pair of neutral Zr and Sn atoms in vacuum, lowest state found, impact parameter b = 0, vs. Ecm / scalar-relativistic PBE0 (remark: not checked against measurements) / distance of closest approach (at 1 eV) 2.074 Å / distance of closest approach (at 3 eV) 1.970 Å / distance of closest approach (at 10 eV) 1.769 Å / distance of closest approach (at 30 eV) 1.515 Å / distance of closest approach (at 100 eV) 1.211 Å / distance of closest approach (at 300 eV) 0.942 Å
pair of neutral Al and Zn atoms in vacuum, lowest state found, impact parameter b = 0, vs. Ecm / scalar-relativistic CCSD(T) (remark: not checked against measurements) / distance of closest approach (at 1 eV) 2.019 Å / distance of closest approach (at 3 eV) 1.791 Å / distance of closest approach (at 10 eV) 1.478 Å / distance of closest approach (at 30 eV) 1.168 Å / distance of closest approach (at 100 eV) 0.891 Å / distance of closest approach (at 300 eV) 0.680 Å
pair of neutral Tc and Ru atoms in vacuum, lowest state found, impact parameter b = 0, vs. Ecm / scalar-relativistic CCSD(T) (remark: not checked against measurements; less sure, as one determinant describes the pair poorly) / distance of closest approach (at 1 eV) 1.650 Å
pair of neutral B and Ar atoms in vacuum, lowest state found, impact parameter b = 0, vs. Ecm / scalar-relativistic ωB97M-V (remark: not checked against measurements) / distance of closest approach (at 1000 eV) 0.2954 Å / distance of closest approach (at 3000 eV) 0.167 Å
pair of neutral Cu and Mo atoms in vacuum, lowest state found, impact parameter b = 0, vs. Ecm / scalar-relativistic r²SCAN (remark: not checked against measurements) / distance of closest approach (at 1 eV) 1.838 Å / distance of closest approach (at 3 eV) 1.722 Å / distance of closest approach (at 10 eV) 1.521 Å / distance of closest approach (at 30 eV) 1.295 Å / distance of closest approach (at 100 eV) 1.036 Å / distance of closest approach (at 300 eV) 0.812 Å
an isolated pair of neutral Mg and Ar atoms, lowest electronic state found, head-on collision, by centre-of-mass energy / scalar-relativistic Hartree-Fock (remark: not checked against measurements) / distance of closest approach (at 1000 eV) 0.4103 Å / distance of closest approach (at 3000 eV) 0.247 Å
pair of neutral Co and Ag atoms in vacuum, lowest state found, impact parameter b = 0, vs. Ecm / scalar-relativistic LDA (remark: not checked against measurements) / distance of closest approach (at 1 eV) 1.784 Å / distance of closest approach (at 3 eV) 1.696 Å / distance of closest approach (at 10 eV) 1.523 Å / distance of closest approach (at 30 eV) 1.311 Å / distance of closest approach (at 100 eV) 1.054 Å / distance of closest approach (at 300 eV) 0.821 Å
an isolated pair of neutral Mg and Ba atoms, lowest electronic state found, head-on collision, by centre-of-mass energy / scalar-relativistic Hartree-Fock (remark: not checked against measurements) / distance of closest approach (at 1 eV) 2.906 Å / distance of closest approach (at 3 eV) 2.389 Å / distance of closest approach (at 10 eV) 1.849 Å / distance of closest approach (at 30 eV) 1.470 Å / distance of closest approach (at 100 eV) 1.075 Å / distance of closest approach (at 300 eV) 0.791 Å
an isolated pair of neutral Au atoms, lowest electronic state found, head-on collision, by centre-of-mass energy / scalar-relativistic LDA (remark: not checked against measurements) / distance of closest approach (at 1 eV) 1.958 Å / distance of closest approach (at 3 eV) 1.889 Å / distance of closest approach (at 10 eV) 1.741 Å / distance of closest approach (at 30 eV) 1.544 Å / distance of closest approach (at 100 eV) 1.286 Å / distance of closest approach (at 300 eV) 1.038 Å
pair of neutral Li and C atoms in vacuum, lowest state found, impact parameter b = 0, vs. Ecm / scalar-relativistic ωB97M-V (remark: not checked against measurements) / distance of closest approach (at 1 eV) 1.271 Å / distance of closest approach (at 3 eV) 1.172 Å / distance of closest approach (at 10 eV) 0.915 Å / distance of closest approach (at 30 eV) 0.639 Å / distance of closest approach (at 100 eV) 0.4189 Å / distance of closest approach (at 300 eV) 0.2662 Å
pair of neutral Ti and Zn atoms in vacuum, lowest state found, impact parameter b = 0, vs. Ecm / scalar-relativistic MP2 (remark: not checked against measurements) / distance of closest approach (at 1000 eV) 0.521 Å / distance of closest approach (at 3000 eV) 0.3593 Å
pair of neutral Ca and Xe atoms in vacuum, lowest state found, impact parameter b = 0, vs. Ecm / scalar-relativistic ωB97M-V (remark: not checked against measurements) / distance of closest approach (at 1000 eV) 0.610 Å / distance of closest approach (at 3000 eV) 0.419 Å
an isolated pair of neutral V and Ba atoms, lowest electronic state found, head-on collision, by centre-of-mass energy / scalar-relativistic ωB97M-V (remark: not checked against measurements) / distance of closest approach (at 1000 eV) 0.615 Å / distance of closest approach (at 3000 eV) 0.438 Å
pair of neutral He and Te atoms in vacuum, lowest state found, impact parameter b = 0, vs. Ecm / scalar-relativistic MP2 (remark: not checked against measurements) / distance of closest approach (at 1000 eV) 0.2873 Å / distance of closest approach (at 3000 eV) 0.1641 Å
pair of neutral N and Cu atoms in vacuum, lowest state found, impact parameter b = 0, vs. Ecm / scalar-relativistic LDA (remark: not checked against measurements) / distance of closest approach (at 1000 eV) 0.3693 Å / distance of closest approach (at 3000 eV) 0.2287 Å
pair of neutral C and Te atoms in vacuum, lowest state found, impact parameter b = 0, vs. Ecm / scalar-relativistic MP2 (remark: not checked against measurements) / distance of closest approach (at 1 eV) 1.451 Å / distance of closest approach (at 3 eV) 1.407 Å / distance of closest approach (at 10 eV) 1.301 Å / distance of closest approach (at 30 eV) 1.135 Å / distance of closest approach (at 100 eV) 0.883 Å / distance of closest approach (at 300 eV) 0.649 Å
pair of neutral Mn and Sn atoms in vacuum, lowest state found, impact parameter b = 0, vs. Ecm / scalar-relativistic MP2 (remark: not checked against measurements) / distance of closest approach (at 1 eV) 2.092 Å / distance of closest approach (at 3 eV) 1.936 Å / distance of closest approach (at 10 eV) 1.683 Å / distance of closest approach (at 30 eV) 1.412 Å
an isolated pair of neutral Y and W atoms, lowest electronic state found, head-on collision, by centre-of-mass energy / scalar-relativistic CCSD(T) (remark: not checked against measurements; lacks spin-orbit coupling, which matters here; less sure, as one determinant describes the pair poorly) / distance of closest approach (at 1 eV) 1.859 Å
pair of neutral Be and P atoms in vacuum, lowest state found, impact parameter b = 0, vs. Ecm / scalar-relativistic Hartree-Fock (remark: not checked against measurements) / distance of closest approach (at 1000 eV) 0.2503 Å / distance of closest approach (at 3000 eV) 0.1325 Å
pair of neutral Mg and Ru atoms in vacuum, lowest state found, impact parameter b = 0, vs. Ecm / scalar-relativistic ωB97M-V (remark: not checked against measurements) / distance of closest approach (at 1000 eV) 0.504 Å / distance of closest approach (at 3000 eV) 0.3347 Å
pair of neutral V and Rb atoms in vacuum, lowest state found, impact parameter b = 0, vs. Ecm / scalar-relativistic Hartree-Fock (remark: not checked against measurements) / distance of closest approach (at 3 eV) 2.204 Å / distance of closest approach (at 10 eV) 1.736 Å / distance of closest approach (at 30 eV) 1.401 Å / distance of closest approach (at 100 eV) 1.072 Å / distance of closest approach (at 300 eV) 0.816 Å / distance of closest approach (at 1000 eV) 0.566 Å
an isolated pair of neutral Ne and Kr atoms, lowest electronic state found, head-on collision, by centre-of-mass energy / scalar-relativistic LDA (remark: the same calculation in r2SCAN missed its lab check on noble gases' repulsion below 80 eV) / distance of closest approach (at 1 eV) 2.139 Å / distance of closest approach (at 3 eV) 1.870 Å / distance of closest approach (at 10 eV) 1.541 Å / distance of closest approach (at 30 eV) 1.203 Å / distance of closest approach (at 100 eV) 0.893 Å / distance of closest approach (at 300 eV) 0.674 Å
pair of neutral Ca and Rh atoms in vacuum, lowest state found, impact parameter b = 0, vs. Ecm / scalar-relativistic CCSD(T) (remark: not checked against measurements; less sure, as one determinant describes the pair poorly) / distance of closest approach (at 1 eV) 1.693 Å / distance of closest approach (at 3 eV) 1.608 Å
pair of neutral Sn and Ir atoms in vacuum, lowest state found, impact parameter b = 0, vs. Ecm / scalar-relativistic Hartree-Fock (remark: not checked against measurements) / distance of closest approach (at 1000 eV) 0.754 Å / distance of closest approach (at 3000 eV) 0.555 Å